DFT results

Within AM05+SOC, LaPdTe (space group P-6m2) is found to have a formation energy of -1.16 eV/atom. Within HSE, Ga5N4P (space group Imm2) is found to have a formation energy of -0.40 eV/atom. zirconium titanium tantalum nitride (ZrTi2TaN4) (space group R3m) was studied in optB88-vdW (remark: doubtful: it includes the strain energy of another functional's geometry), where its formation energy equals -1.72 eV/atom. iridium aluminum germanide (Ir2Al2Ge) (space group P-3m1) was studied in RPA@PBEsol (remark: doubtful: it includes the strain energy of another functional's geometry), where its formation energy equals -0.58 eV/atom. Within SCAN, Sc2Te3 (scandium sesquitelluride) (space group P21/m) (remark: doubtful: it includes the strain energy of another functional's geometry) is found to have a formation energy of -1.36 eV/atom. Cd4Zn4S7Se (space group P3m1) was studied in DFT-LDA, where its formation energy equals -0.72 eV/atom. the Ti-W-Zn compound Ti4WZn3 (space group P4/mmm) was studied in HSE (remark: doubtful: it includes the strain energy of another functional's geometry), where its formation energy equals -0.14 eV/atom. Within PET-MAD-S 1.6 (machine-learned potential), Zr2AlSb3 (space group P-4m2) is found to have a formation energy of -0.64 eV/atom. Within GGA-PBEsol, the Mn-Fe-Co compound MnFe2Co (space group I4/mmm) (remark: doubtful) is found to have a formation energy of -0.02 eV/atom. Be2Pb3S3Se2 (space group R-3m) was studied in r²SCAN, where its formation energy equals -0.45 eV/atom. Within PET-OMAD-S (machine-learned potential), GaAl5P3Bi3 (space group Pmm2) is found to have a formation energy of -0.16 eV/atom. Within r²SCAN+SOC, the La-Rh-Zn compound LaRh2Zn4 (space group I4/mmm) is found to have a formation energy of -0.42 eV/atom. ordered Hf0.5Ti0.5Al3 (space group P-6m2) was studied in r²SCAN, where its formation energy equals -0.34 eV/atom. the Sr-Zn-Hg-Al compound Sr2Zn3HgAl4 (space group Amm2) was studied in PET-OMAD-S (machine-learned potential), where its formation energy equals -0.31 eV/atom. francium thallium indium iodide (Fr2TlInI6) (space group Fm-3m) was studied in r²SCAN, where its formation energy equals -1.26 eV/atom. InAl3Sb2As2 (space group Cm) was studied in HSE (remark: doubtful: it includes the strain energy of another functional's geometry), where its formation energy equals -0.35 eV/atom.